First-principles data

We ran r2SCAN on Ta→Ir substitution (Ta in place of Ir) at the Σ3 (111)[1-10] symmetric tilt GB in CsCl-structure IrAl (one solute per 0.62 nm² of boundary area) (remark: not checked against measurements) and found that its segregation energy from a substitutional site in bulk IrAl (negative if bound) (most stable site) is -1.31 eV.